Computed values

Task: estimate the PBEsol on r²SCAN+rVV10 geometries result for a shorted metal-ferroelectric-metal structure of Pca2_1 Hf0.5Zr0.5O2(001) with Mo(110) as top and bottom electrodes (8 cation planes thick, ordered alloy, bcc Mo strained to the oxide's in-plane lattice, abrupt single-domain model, P relative to fluorite (cubic), top Mo electrode with its interface plane replaced by Al, P away from the top interface) (remark: the same calculation in HSE06 missed its lab check; an electrode reconstructed).
Answer: Schottky barrier for electrons Φ_Bn (P away from the contact) 1.03 eV, n-type Schottky barrier with polarisation pointing towards the interface 1.24 eV, p-type SBH (polarization away from the interface) 3.00 eV and Φ_p (P pointing toward the interface) 2.80 eV